Simulation summary

Calculations on a regular Si-Si bond near the interface of SiO2 on Si(001) under 1.5% biaxial compression (1.5 Å into the Si from interface 1, at a site bonded to 1 O + 3 Si) with HSE06 hybrid DFT (remark: one site in one model; shallow levels aren't counted; a lower state of another sort isn't counted) yield a Fermi-level-independent charge state within the band gap of Si of 0.00 e. With r2SCAN meta-GGA, we obtain for a Si dangling bond (backed by two N and one O) with added SH near the interface of Si4O5N2 on Si(001) (1.9 Å into the amorphous Si4O5N2 from interface 1) (remark: one site in one model; shallow levels aren't counted; a lower structure may be missing) a Fermi-level-independent charge state within the band gap of Si of 0.00 e. Calculations on the Si3≡Si• center with its central Si replaced by P near the interface between HfO₂ and Si(001) (0.6 Å below the upper HfO₂/Si(001) interface (interface 1), in the Si) with HSE06 hybrid DFT (remark: one site in one model; shallow levels aren't counted) yield a Fermi-level-independent charge state within the band gap of Si of 0.00 e. Calculations on a trivalent silicon defect (bonded to two Si and one O) capped with Cl near the (001) Si/Al₂O₃ interface (depth 0.6 Å in the Si, lower (001) face against Al₂O₃, interface 2) with r2SCAN meta-GGA (remark: one site in one model; shallow levels aren't counted; a lower structure may be missing) yield a Fermi-level-independent charge state within the band gap of Si of 0.00 e. With HSE06 hybrid DFT, we obtain for a Si dangling bond (backed by two Si and one O) with added F near the interface of HfO2/nitrided SiO2 on Si(001) (0.4 Å into the Si from interface 1, the upper (001) face of Si against SiO2) (remark: one site in one model; shallow levels aren't counted; a lower structure may be missing) a Fermi-level-independent charge state within the band gap of Si of 0.00 e. With r2SCAN meta-GGA, we obtain for a twofold-coordinated N with a dangling bond (bonded to two Si) near the Si₃N₄/Si(001) interface (a-Si₃N₄ side of interface 2, d = 4.1 Å) (remark: one site in one model; shallow levels aren't counted) a Fermi-level-independent charge state within the band gap of Si of -1 e. With r2SCAN meta-GGA, we obtain for O-vacancy defect near the interface between Si₂N₂O and Si(001) (interface 2, depth 0.5 Å into a-Si₂N₂O, 2 silicon neighbors) (remark: one site in one model; shallow levels aren't counted) a Fermi-level-independent charge state within the band gap of Si of 0.00 e.